Computed values

hydroxylated monoclinic ZrO2(-111), with 4.5 bridging OH per nm², surface Zr atom (bonded to 6 O, and to O of the adsorbate; 1.5 Å below the adsorbate-free surface's top heavy atom; one of 2 alike) beside reacted 2,2,6,6-tetramethyl-3,5-heptanedione (enol) (split into C11H19O2 (on Zr) and H (on O)), coverage 0.56 per nm² by PBEsol ΔSCF on r²SCAN+rVV10 geometries (remark: its lab check passed, but had no case like this; its calibration, in a metal, may not carry over; other products may be lower; less sure for a transition metal in a compound) -> binding energy E$_{b}$ of the zirconium 3d5/2 level with respect to the vacuum level of the surface without adsorbates (calibrated to one measured line) 185.81 eV
β-Si$_{3}$N$_{4}$(0001) (6.0 NH$_{2}$/nm², 6.0 NH/nm²), Zr atom (in C9H24N3Zr; bonded to 3 N, and to 2 N of the surface) of the adsorbed product of the step N-H* + Zr(NEtMe)4 → N-Zr(NEtMe)3* + HNEtMe, adsorbate coverage of 0.67 per nm² by r²SCAN ΔSCF on r²SCAN+rVV10 geometries (remark: its lab check passed, but had no case like this; its calibration, in a metal, may not carry over; the product may have lower forms; less sure for a transition metal in a compound) -> binding energy E$_{b}$ of the zirconium 3d5/2 level with respect to the vacuum level of the surface without adsorbates (calibrated to one measured line) 184.30 eV